| compound | space group | theory | VRH shear modulus G [GPa] | Young's modulus (Voigt–Reuss–Hill average) [GPa] | elastic stiffness constant C$_{11}$ [GPa] | elastic stiffness constant C$_{12}$ [GPa] | elastic stiffness constant C$_{13}$ [GPa] | elastic stiffness constant C$_{33}$ [GPa] |
|---|---|---|---|---|---|---|---|---|
| tetragonal ErBi$_2$O$_4$Cl | P4/mmm | MACE-MPA-0 (machine-learned potential) | 30.77 | 80.41 | 165.5 | 86.18 | 33.31 | 70.70 |